Simulation summary

Task: estimate the GGA-PBEsol result for the V<sub>Hf</sub><sup>0</sup> defect in HfZr<sub>3</sub>N<sub>4</sub> in C2/m, #12 (cell size N<sub>atoms</sub> = 32).
Answer: average outward displacement of the defect's nearest neighbors 0.113 angstrom and maximum change in position of a host atom 0.138 angstrom

Q: What does r2SCAN meta-GGA give for the V<sub>As</sub><sup>0</sup> defect (next to 1 Al and 3 In) in In<sub>2</sub>AlAs<sub>3</sub> in P3m1, #156 (cell size N<sub>atoms</sub> = 24)?
A: The average outward displacement of the defect's nearest neighbors is -0.188 angstrom and the maximum change in position of a host atom is 0.327 angstrom.

Q: What does GGA-PBE give for the V<sub>Ti</sub><sup>0</sup> defect in Ti<sub>3</sub>Se<sub>4</sub> in P6<sub>3</sub>/m, #176 (cell size N<sub>atoms</sub> = 28)?
A: The average outward displacement of the defect's nearest neighbors is -0.014 angstrom and the maximum change in position of a host atom is 0.084 angstrom.

Q: What does PBE+D3(BJ) give for the V<sub>Sn</sub><sup>0</sup> defect (site 1 of 2) in Sn<sub>3</sub>ZnO<sub>4</sub> in Pmm2, #25 (cell size N<sub>atoms</sub> = 32)?
A: The average outward displacement of the defect's nearest neighbors is 0.189 angstrom and the maximum change in position of a host atom is 0.795 angstrom.